Simulation summary

With r2SCAN ΔSCF, we obtain for an O atom (of a hydroxyl; neighbours Zn at 2.06 Å (which has 4 O), In at 2.19 Å (6 O); H at 0.995 Å; 1.0 Å from the defect) at interstitial H (charge -1; as a hydroxyl; nearest metals Zn at 2.4 Å, In at 2.8 Å, In at 2.9 Å, In at 3.0 Å and In at 3.1 Å) in amorphous In-Zn-O with In:Zn = 2:1 (remark: a learned potential made the glass; metals trap two of the electrons, and in HSE06 such forms are almost never as stable as charge +1; without the cell's charged background, about 0.2 eV higher per unit of positive charge) an O 1s binding energy relative to the average for oxygen in the defect-free film of 1.12 eV.
Calculations on an O atom (neighbours Ga at 1.83 Å (which has 4 O), Zn at 2.02 Å (4 O), In at 2.09 Å (5 O); 2.58 Å from the defect) at an O vacancy (charge +2; the missing O was bonded to 2 In, 1 Ga and 1 Zn; nearest metals Zn at 2.2 Å, Ga at 2.3 Å, In at 2.5 Å, In at 2.5 Å and Ga at 3.2 Å) in amorphous oxide with a metal composition of In:Ga:Zn = 4:1:1 with LAK ΔSCF on r2SCAN geometries (remark: not checked against measurements; a learned potential made the glass; includes a lasting rearrangement of the glass; without the cell's charged background, about 0.2 eV higher per unit of positive charge) yield an O 1s binding energy relative to the average for oxygen in the defect-free film of 0.45 eV.
With HSE06 ΔSCF on r2SCAN+rVV10 geometries, we obtain for an O atom (bonded to H and C, and to Ga of the surface; donating an H bond to N) of intact adsorbed iPrOH on bare, unpassivated (10-10) GaN (surface coverage 1.01 nm⁻²) (remark: not checked against measurements; at best metastable, as a reacted form is lower) a core-level O 1s binding-energy shift relative to O bonded to H and C in gaseous iPrOH of -1.04 eV.
With LAK ΔSCF on r2SCAN geometries, we obtain for an O atom (neighbours In at 2.10 Å (which has 5 O), In at 2.11 Å (6 O), In at 2.19 Å (6 O); 2.38 Å from the defect) at interstitial H (charge -1; as H on metal; nearest metals In at 1.8 Å, In at 2.1 Å, In at 2.8 Å, In at 3.1 Å and In at 3.2 Å) in amorphous In-Zn-O with In:Zn = 5:1 (remark: not checked against measurements; a learned potential made the glass; usually not the lowest form at this charge; without the cell's charged background, about 0.2 eV higher per unit of positive charge) an O 1s binding energy relative to the average for oxygen in the defect-free film of -1.03 eV.
With r2SCAN ΔSCF, we obtain for an O atom (neighbours Ga at 1.85 Å (which has 4 O), Zn at 1.94 Å (4 O), In at 2.13 Å (3 O); 2.68 Å from the defect) at an O vacancy holding one H (charge -1; as H on metal; the missing O was bonded to 1 In and 2 Zn; nearest metals Zn at 1.6 Å, Zn at 1.8 Å, In at 1.8 Å, Zn at 2.8 Å and In at 2.9 Å) in amorphous oxide with a metal composition of In:Ga:Zn = 1:1:4 (remark: not checked against measurements; a learned potential made the glass; metals trap two of the electrons, and in HSE06 such forms are almost never as stable as charge +1; without the cell's charged background, about 0.2 eV higher per unit of positive charge) an O 1s binding energy relative to the average for oxygen in the defect-free film of -0.39 eV.
With r2SCAN ΔSCF, we obtain for an O atom (neighbours Ga at 1.89 Å (which has 4 O), Ga at 1.92 Å (3 O), Ga at 1.98 Å (5 O); 2.08 Å from the defect) at an O vacancy with one H 2.4 Å away (charge -1; as H on metal; the missing O was bonded to 3 Ga; the metals nearest to the vacant site are Ga at 1.4 Å, Zn at 2.0 Å, Ga at 2.3 Å, Zn at 3.0 Å and Ga at 3.2 Å) in amorphous oxide with a metal composition of In:Ga:Zn = 1:2:1 (remark: not checked against measurements; a learned potential made the glass; metals trap two of the electrons, and in HSE06 such forms are almost never as stable as charge +1; without the cell's charged background, about 0.2 eV higher per unit of positive charge) an O 1s binding energy relative to the average for oxygen in the defect-free film of 0.31 eV.
Calculations on an O atom (neighbours Ga at 1.82 Å (which has 4 O), Zn at 1.91 Å (3 O), Zn at 2.04 Å (5 O); 3.03 Å from the defect) at an O vacancy holding one H (charge -1; as H on metal; the missing O was bonded to 3 In and 1 Zn; nearest metals Zn at 2.1 Å, In at 2.3 Å, In at 2.5 Å, In at 2.5 Å and In at 2.8 Å) in amorphous InGaZnO4 of low density (5.53 g/cm³) with HSE06 ΔSCF on r2SCAN geometries (remark: not checked against measurements; a learned potential made the glass; it may ionize in a larger cell; metals trap two of the electrons, and in HSE06 such forms are almost never as stable as charge +1; without the cell's charged background, about 0.2 eV higher per unit of positive charge) yield an O 1s binding energy relative to the average for oxygen in the defect-free film of -0.71 eV.
With LAK ΔSCF on r2SCAN geometries, we obtain for an O atom (neighbours Zn at 1.98 Å (which has 4 O), In at 2.11 Å (5 O), In at 2.24 Å (5 O), In at 2.26 Å (5 O); 2.55 Å from the defect) at an O vacancy holding one H (charge -1; as H on metal; the missing O was bonded to 1 In, 1 Ga and 2 Zn; nearest metals Ga at 1.8 Å, Zn at 2.1 Å, In at 2.4 Å, Zn at 2.7 Å and Ga at 3.2 Å) in amorphous oxide with a metal composition of In:Ga:Zn = 3:2:1 (remark: not checked against measurements; a learned potential made the glass; it may ionize in a larger cell; metals trap two of the electrons, and in HSE06 such forms are almost never as stable as charge +1; without the cell's charged background, about 0.2 eV higher per unit of positive charge) an O 1s binding energy relative to the average for oxygen in the defect-free film of 0.01 eV.
Calculations on an O atom (bonded to Si and Ti of the surface) of reacted SOCl2 (split into S (on Si and Ti), O (on Si and Ti) and 2 × Cl (on Ti)) on bare C54-phase TiSi$_2$(001) (surface coverage 0.64 nm⁻²) with RPBE ΔSCF on r2SCAN+rVV10 geometries (remark: not checked against measurements; the thin slab distorts; the surface is metastable, as it has a lower form; other products may be lower) yield a BE(O 1s) + Φ(adsorbate-free surface) − BE(O 1s, O bonded to S in SOCl$_2$ gas) of -5.59 eV.
With PBEsol ΔSCF on HSE06 geometries, we obtain for an O atom (bonded to 1 H at 0.97 Å, 1 Al at 1.80 Å and 1 Hf at 2.15 Å; bonded to the added H; 0.5 Å into the amorphous HfO2 from the interface) at an O vacancy with added H (charge +3; 1.2 Å into the amorphous HfO2 from the interface) in a stack of amorphous HfO$_2$ film on amorphous Al$_2$O$_3$ (remark: atoms' shifts narrowly missed their lab check; one small model of the interface; includes a wider rearrangement of the stack; atoms move off their sites; the passivant doesn't stay bonded at the defect) an O 1s core-level shift with respect to the mean binding energy in the interior of a-HfO$_2$ without the defect of 2.02 eV, an initial-state (IS) core-level shift ΔE$_{IS}$ of O 1s, with the mean binding energy inside the defect-free amorphous HfO$_2$ taken as zero of 0.91 eV and an O 1s final-state shift, referenced to the mean peak position in the interior of the pristine amorphous HfO$_2$ of 1.11 eV.
With r2SCAN ΔSCF, we obtain for an O atom (bonded to 2 Hf at 2.01 to 2.04 Å and 1 Ti at 2.14 Å; 3.0 Å from the defect's centre; 2.1 Å into the monoclinic HfO2(010) from the electrode's outer plane) at Al on Hf's site (3.3 Å into the monoclinic HfO2(010) from the electrode's outer plane) in a stack of m-HfO$_2$(010) with TiN(001) top and bottom electrodes (remark: atoms' shifts narrowly missed their lab check; one small model of the interface; the stack has a lower, rebuilt form; the shift's zero is unsure by a few tenths of an eV) an O 1s BE shift (zero at the mean line of defect-free monoclinic HfO$_2$(010), 3–5.5 Å from the metal) of -0.52 eV.
With RPBE ΔSCF on r2SCAN+rVV10 geometries, we obtain for an O atom (in C5H7O2; bonded to C, and to 2 W of the surface) of the adsorbed product of the step Cu(acac)2 → Cu(acac)* + acac* on adsorbate-free W (110) facet (surface coverage 0.88 nm⁻²) (remark: not checked against measurements; the product may have lower forms) an O 1s BE shift from O with 2 bonded H neighbors in H$_2$O vapor (WF of the adsorbate-free surface added) of -3.55 eV.
With HSE06 ΔSCF, we obtain for an O atom (bonded to 1 Ga at 1.80 Å, 1 In at 2.07 Å and 1 Zn at 2.16 Å; 4.2 Å from the defect's centre; 5.0 Å into the amorphous InGaZnO4 from the interface) at C on O's site with added H (charge +7; 2.8 Å into the amorphous InGaZnO4 from the interface) in a stack of amorphous Al$_2$O$_3$ film on amorphous InGaZnO$_4$ (remark: atoms' shifts narrowly missed their lab check; one small model of the interface; includes a wider rearrangement of the stack; an unsure alignment; atoms move off their sites) a XPS binding-energy shift of O 1s from the same atom's defect-free value of 1.15 eV.
With PBEsol ΔSCF on HSE06 geometries, we obtain for an O atom (bonded to 2 Si at 1.71 to 1.76 Å and 1 Zr at 2.17 Å; 1.5 Å from the defect's centre; 0.7 Å into the amorphous SiO2 from the interface) at an O vacancy (charge +2; 0.3 Å into the amorphous ZrO2 from the interface) in a stack of amorphous ZrO2 on amorphous SiO2 (remark: atoms' shifts narrowly missed their lab check; one small model of the interface; includes a wider rearrangement of the stack; atoms move off their sites) a XPS binding-energy shift of O 1s from the same atom's defect-free value of 3.17 eV, an initial-state O 1s binding energy shift relative to the same atom in the defect-free structure of 2.86 eV and a contribution of final-state screening to the oxygen 1s XPS shift compared with the same atom without the defect of 0.31 eV.
Calculations on an O atom (bonded to C and Ti) of intact adsorbed Ti(OMe)4 on NiSi(010) (clean surface, Pnma indexing, b = shortest axis) (surface coverage 0.89 nm⁻²) with r2SCAN ΔSCF on r2SCAN+rVV10 geometries (remark: not checked against measurements; the thin slab distorts; the surface is metastable, as it has a lower form; partly dissociated, with a bond stretched by over 18%) yield a core-level O 1s binding-energy shift (relative to O bonded to C and Ti in gaseous Ti(OMe)4, after adding the adsorbate-free surface's work function) of -0.29 eV, an initial-state part of the O 1s shift (relative to O bonded to C and Ti in gaseous Ti(OMe)4, after adding the adsorbate-free surface's work function) of 1.96 eV and a final-state (screening) part of the O 1s shift (relative to O bonded to C and Ti in gaseous Ti(OMe)4, after adding the adsorbate-free surface's work function) of -2.25 eV.
With r2SCAN ΔSCF, we obtain for an O atom (of a hydroxyl; neighbours Ga at 1.91 Å (which has 5 O), Ga at 1.95 Å (3 O); H at 1.007 Å; 1.01 Å from the defect) at interstitial H (charge -1; as a hydroxyl; nearest metals Ga at 2.4 Å, Ga at 2.5 Å, Ga at 2.6 Å, Ga at 2.6 Å and Ga at 2.9 Å) in amorphous Ga-Zn-O with Ga:Zn = 5:1 (remark: a learned potential made the glass; metals trap two of the electrons; includes a lasting rearrangement of the glass; without the cell's charged background, about 0.2 eV higher per unit of positive charge) an O 1s binding energy relative to the average for oxygen in the defect-free film of 0.92 eV.